When Ge$_{3}$Si$_{7}$ (R3m) is calculated with GFN1-xTB (tight binding), the volume is 22.6 Å³/atom.

When In$_{2}$AlSbAs$_{2}$ (Imm2) is calculated with DFT (PBE), the volume is 29.4 Å³/atom.

We ran r2SCAN+D3(BJ) on Ge3Si (P3m1) and found that its volume is 21.8 Å³/atom.

When ZrGe3Si2N8 (C2) (+1.5% biaxial strain in the (001) plane) is calculated with PET-OMAD-S (machine-learned potential), the volume is 11.4 Å³/atom.